crystal  symmetry  system  method  remark  result
W₂O₃(PO₄)₂  Pnma, no. 62  nitrogen atom occupying an oxygen lattice site (N_O), site 4c at 0.49 0.25 0.11  r²SCAN with HSE06 band edges  further charges may be stable  number of unpaired electrons per defect of charge +3 0.00; number of unpaired electrons per defect of charge +2 1; number of unpaired electrons per defect of charge +1 0.00; number of unpaired electrons per defect of charge -1 0.00
AgGaGeS₄ (AGGS)  I4̄, no. 82  vacant silver site (Va_Ag)  r²SCAN with HSE06 band edges  further charges may be stable  number of unpaired electrons per defect of charge 0 1; number of unpaired electrons per defect of charge -1 0.00
Na₂Se₃ (sodium triselenide)  Pnma, no. 62  vacant sodium site (Va_Na)  r²SCAN with HSE06 band edges  further charges may be stable  number of unpaired electrons per defect of charge 0 1; number of unpaired electrons per defect of charge -1 0.00
cubic spinel zinc indium sulfide  -  sulfur-on-indium antisite (S_In)  r²SCAN with HSE06 band edges  -  number of unpaired electrons per defect of charge +1 0.00; number of unpaired electrons per defect of charge 0 1; number of unpaired electrons per defect of charge -1 0.00
Cu3AsS4  Pmn21  interstitial Cu  r²SCAN with HSE06 band edges  -  number of unpaired electrons per defect of charge +1 0.00; number of unpaired electrons per defect of charge 0 1; number of unpaired electrons per defect of charge -1 0.00
zinc-blende InP  F-43m  Ca on In's site  r²SCAN+rVV10 with HSE06 band edges  -  number of unpaired electrons per defect of charge 0 1; number of unpaired electrons per defect of charge -1 0.00
Cs₄Mg₃H₁₀  Cmce, no. 64  copper atom occupying a magnesium lattice site (Cu_Mg), site 4a at 0 0 0  r²SCAN with HSE06 band edges  further charges may be stable  number of unpaired electrons per defect of charge +3 0.00; number of unpaired electrons per defect of charge +2 1; number of unpaired electrons per defect of charge +1 0.00; number of unpaired electrons per defect of charge -1 0.00
In2Ti2O7  C2/m  Ti on In's site  r²SCAN with HSE06 band edges  further charges may be stable  number of unpaired electrons per defect of charge +1 0.00; number of unpaired electrons per defect of charge 0 1
CaGe(BO₃)₂  R3̄, no. 148  aluminum atom occupying a germanium lattice site (Al_Ge)  r²SCAN with HSE06 band edges  further charges may be stable  number of unpaired electrons per defect of charge 0 1; number of unpaired electrons per defect of charge -1 0.00
zinc blende ZnS  -  phosphorus atom occupying a sulfur lattice site (P_S)  r²SCAN with HSE06 band edges  -  number of unpaired electrons per defect of charge +2 1; number of unpaired electrons per defect of charge +1 0.00; number of unpaired electrons per defect of charge 0 1; number of unpaired electrons per defect of charge -1 0.00
CaZrSi₂O₇  C2, no. 5  vacant silicon site (Va_Si)  r²SCAN with HSE06 band edges  -  number of unpaired electrons per defect of charge +3 1; number of unpaired electrons per defect of charge +2 0.00; number of unpaired electrons per defect of charge +1 1; number of unpaired electrons per defect of charge 0 0.00; number of unpaired electrons per defect of charge -1 1; number of unpaired electrons per defect of charge -2 0.00
ordered Hf₀.₇₅Zr₀.₂₅O₂  I4̄2m, no. 121  niobium atom occupying a hafnium lattice site (Nb_Hf), site 2a at 0 0 0  r²SCAN with HSE06 band edges  -  number of unpaired electrons per defect of charge +1 0.00; number of unpaired electrons per defect of charge 0 1; number of unpaired electrons per defect of charge -1 2